First-principles data

compound, space group, case, theory, remark, result
wurtzite-phase Ga₀.₆₇Sc₀.₃₃N (0001) layer between two grounded N-terminated ZrN (111) contacts, -, "8 cation layers thick, ordered alloy with minority cations in zigzag chains, rock-salt ZrN strained to match the film, abrupt interfaces, single domain", LDA on r2SCAN+rVV10 geometries, the same calculation in HSE06 missed its lab check; an electrode reconstructed, electron barrier height for polarization directed away from the interface 2.71 eV; electron Schottky barrier height with polarization pointing toward the interface 1.30 eV; E_F − E_V at the interface that the polarisation points away from 0.30 eV; hole Schottky barrier height with polarization pointing toward the interface 1.71 eV
fluorinated β-Ga₂O₃(010) with surface densities of 2.9 nm⁻² terminal F and 8.7 nm⁻² bridging F, -, "etch step *GaF3 + *O + HF(g) + H2O(g) → *GaF3-F + *O-H + H2O(g) (HF splitting its H-F bond over GaF3 and O, with H2O as the proton's relay), simulation cell of 1.37 nm²", RPBE//r2SCAN+rVV10, "not checked against measurements; a barrierless path may exist; a higher saddle may lie on the way; the product is barely a minimum; the saddle covers only a later part of the step; the saddle covers only part of the step; the surface is metastable, as it has a lower form", reverse activation energy relative to the adsorbed products 0.05 eV
osmium monosilicide (OsSi), Pm-3m, "freestanding 0.83-nm-thick (110)-oriented thin film, 4-atomic-layer-thick film", RPBE on rescaled r2SCAN geometries, -, "g(E_F), electronic density of states per atom at the Fermi level 0.429 states/(eV atom)"
a-InGaZnO (In:Ga:Zn = 1:4:1), -, "In atom (bonded to 6 O; 2.84 Å from the defect) at interstitial H (charge +1; as a hydroxyl; nearest metals Zn at 2.4 Å, Ga at 2.5 Å, Ga at 2.5 Å, In at 2.7 Å and In at 2.8 Å)", r2SCAN, "such values missed their lab check, which had only other elements; a learned potential made the glass", ¹¹⁵In quadrupolar coupling constant C_Q -217 MHz; EFG asymmetry parameter η 0.61
Zr–N bond scission by HF(aq) in the Zr(OH)₃-NHZr(OH)₃ cluster model of an oxidized Zr nitride surface, -, "3 additional explicit water molecules, 1 M etchant, pathway in which the metal first binds the incoming group", LC-ωPBE-D3(BJ)/SMD//B3LYP-D4, "this method missed its lab check; includes the metal's uptake of water; the metal may hold too few waters; forms with a further bridge, which can be much lower, were left out", "relative free energy of the pre-cleavage intermediate carrying a new non-aqua ligand on the metal (25 °C, sum of isolated reactants set to zero) -192.8 kJ/mol; Gibbs free energy of TS2 (Zr–N bond cleavage) relative to the separated reactants at 25 °C -135.3 kJ/mol"
a-InGaZnO (In:Ga:Zn = 2:3:1), -, "Zn atom (bonded to 3 O and 1 H; to 4 O without the defect; 1.77 Å from the defect) at interstitial H (charge -1; as H on metal; nearest metals Ga at 1.7 Å, Zn at 1.8 Å, Ga at 2.7 Å, Ga at 3.1 Å and In at 3.2 Å)", r2SCAN, "not checked against measurements; a learned potential made the glass; usually not the lowest form at this charge; without the cell's charged background, about 0.2 eV higher per unit of positive charge; with the core hole its sign may differ", initial-state chemical shift of the Zn 1s binding energy from its mean in the defect-free film -0.13 eV; defect-induced initial-state shift in the Zn 1s binding energy of the same atom -0.03 eV
reaction MoCp2Cl2(g) + 1/2 Si2H6(g) → Mo(s) + 2 CpH(g) + SiCl2(g) + 1/2 H2(g), -, -, ωB97M(2) with measured sublimation enthalpies, the same calculation in ωB97M-V missed its lab check, ΔH_rxn(298 K) 1.07 eV
baddeleyite (zirconium oxide), -, "pair made of a Ca atom occupying a Zr lattice site and a Nb atom occupying a Zr lattice site, lowest-energy structure taken separately for each charge", DD-r2SCAN, not checked against measurements, "Ω_rel for q = -2 with E_F at the valence-band maximum 6.8 Å3; relaxation volume ΔV_rel of the -2 charge state, Fermi energy at the conduction band edge 6.2 Å3"
heavily doped AlP (F-43m) with 3.12% substitution of P by Se ([Se] = 7.6×10²⁰ cm⁻³), -, "periodic neutral impurities, r2SCAN lattice of the undoped host, spin-orbit coupling neglected", LAK on r2SCAN geometries, the same calculation in HSE06 missed its lab check, "calculated carrier-induced bandgap shift at matched electron density (undoped host, uniform neutralising background) -0.004 eV; m*_e,opt of the undoped host at matched carrier density with jellium compensation 0.450 mₑ; unscreened free-carrier plasma energy of the undoped crystal with as many electrons and a uniform neutralising background 1.53 eV"
α-cristobalite SiO₂(101) surface with 4.9 single silanol groups per nm², -, "band of the O-H stretch of weakly hydrogen-bonded OH bonded to Hf and Si (one mode per cell) at the reacting site after the step O-Hf(OMe)3* + H2S → O-Hf(OMe)2(SH)* + MeOH (earlier: Hf(OMe)4 monomer binds at O-H and loses OMe as MeOH), in-plane cell area of 1.6 nm²", r2SCAN+rVV10, such values missed their lab check in r2SCAN+rVV10; the product may have lower forms, band position (harmonic approximation) 3621 cm⁻¹; harmonic frequency with H replaced by D 2637 cm⁻¹
fcc Au Σ11 (113)[1-10] symmetric tilt grain boundary containing H solute, -, 0.71 nm² per solute atom, r2SCAN, not checked against measurements, "solute segregation energy at the fracture surface, lowest-energy site of both surfaces, relative to an interstitial site in bulk Au (negative means attraction to the surface) -0.94 eV"
the second transition state in the aqueous cleavage of the Si-N bond of SiF3-N(SiH3)2 (a cluster model of silicon nitride) by acid hydrolysis with H3O⁺, -, "no further explicit waters, etchant at 1 mol/L, associative path; at this point: Si-N breaks and H transfer", ωB97M-V/SMD//B3LYP-D4, -, Wiberg bond order (WBO) of the silicon–nitrogen bond to the leaving group 0.06; IAO-derived charge of the silicon center 2.19 e; intrinsic atomic orbital (IAO) charge of the departing nitrogen -1.18 e